DFT results

When the gas-phase dissociation Rh(acac)(C2H4)2 → Rh(C2H4)2 + acac (acac: acetylacetonato) is calculated with ωB97M-V//ωB97X-D3(BJ) (remark: not checked against measurements), the bond dissociation energy (BDE) at 0 K is 3.62 eV.

We ran PBE0-D3(BJ)//ωB97X-D3(BJ) on the gas-phase dissociation c-C5HF7 → C5HF6 (SMILES F[C]1C(F)=CC(F)(F)C1(F)F) + F (parent molecule: 1,3,3,4,4,5,5-heptafluorocyclopentene) (remark: not checked against measurements) and found that its bond dissociation energy (BDE) at 0 K is 4.26 eV.

We ran ωB97M-V//ωB97X-D3(BJ) on the gas-phase dissociation In(iPr)2 → In(iPr) + iPr (remark: not checked against measurements) and found that its bond dissociation energy (BDE) at 0 K is 0.77 eV.

We ran PBE0-D3(BJ)//ωB97X-D3(BJ) on the gas-phase dissociation GaCl3(NHMe2) → GaCl2(NHMe2) + Cl (remark: not checked against measurements) and found that its bond dissociation energy (BDE) at 0 K is 4.47 eV.